First-principles data

According to DFT-PBEsol, FeO in Cmcm, orthorhombic (remark: doubtful: the cell's symmetry or starting geometry may have kept it from a lower structure) has a highest zone-centre vibration of the computed cell of 472.2 cm⁻¹. At the DFT-r2SCAN level, Mg4Pt2SnGe in P-6m2 shows a density of states within about 0.2 eV of the Fermi level of 0.187 states/eV per atom. At the DFT-PBEsol level, cubic Hf$_3$N$_4$ (remark: doubtful: two programs disagree under PBEsol) shows a mean lattice thermal conductivity at 300 K of 10.03 W/(m K) and a mean lattice thermal conductivity at 300 K with a single isotope of each element of 10.10 W/(m K). According to HSE06+D3(BJ), rhombohedral As (ε_[11-20] = -2%, uniaxial) has a calculated band gap of 0.00 eV. As measured, unstrained As (amorphous) has a band gap of 1.18 eV (300 K). According to mBEEF, LiAuH2 in R-3m has a formation energy of -0.28 eV per atom. According to DFT-HSE06, CoMoNbTi in F-43m, cubic has a lowest optical phonon at the zone centre (negative if imaginary) of 205.5 cm⁻¹. According to mBEEF, AlZn$_2$PdPt$_2$Ti$_3$ in Amm2, orthorhombic has a density of states within about 0.2 eV of the Fermi level of 0.589 states/eV per atom. At the DFT-PBEsol level, GaPt$_2$CaSr in C2, monoclinic shows a density of states within about 0.4 eV of the Fermi level of 0.430 states/eV per atom, a highest zone-centre vibration of the computed cell of 222.4 cm⁻¹ and an energy of mixing from Ca2Pt2Ga and Sr2Pt2Ga in the Immm structure of 8.357 meV/atom. At the HISS level, La3AlO in Pm-3m (+3.38% shear strain between [110] and [001]) shows a density of states within about 0.2 eV of the Fermi level of 0.470 states/eV per atom, an energy relative to the unstrained cell of 3.498 meV/atom and a shear stress of 1.355 GPa. At the DFT-r2SCAN level, PbCs$_2$Se$_2$O$_8$ in R-3m, rhombohedral shows a volume of 18.0 Å³ per atom. According to r2SCAN+D3(BJ), InSb3STe2Se3 in Cm has a mean electron effective mass of 0.27 electron masses. At the DFT-PBEsol level, Sc4AsSb2Bi in P2/m (-3.6% biaxial strain in the (001) plane, other dimensions held) shows a density of states within about 0.2 eV of the Fermi level of 0.195 states/eV per atom, an energy relative to the unstrained cell of 33.95 meV/atom and a mean in-plane stress, positive in tension of -6.887 GPa.